Simulation summary

r²SCAN predicts that a Ga atom occupying an Al lattice site neighboring a Li atom occupying an Al lattice site (Ga(Al)–Li(Al)) in AlN (aluminum nitride) (charge state -2) (remark: such values missed their lab check) has a N 1s binding energy shift relative to defect-free bulk in the initial-state approximation (single atom 1.2 Å from the defect centre) of -1.81 eV, a N 1s binding energy shift relative to defect-free bulk in the initial-state approximation (single atom 2.1 Å from the defect centre) of -0.82 eV, an initial-state N 1s BE shift vs. the perfect crystal (avg. of 2 atoms, 2.6 Å from defect center) of -2.08 eV, an initial-state N 1s BE shift vs. the perfect crystal (avg. of 2 atoms, 3.1 Å from defect center) of -0.71 eV and a N 1s binding energy shift relative to defect-free bulk in the initial-state approximation (single atom 3.4 Å from the defect centre) of -1.94 eV.